Computed values

We ran GFN1-xTB (tight binding) on Pb2SeTe in R-3m (+2% biaxial strain parallel to (0001), zero out-of-plane strain) and found that its lowest ω_opt(Γ) (< 0 if imaginary) is -72.29 1/cm.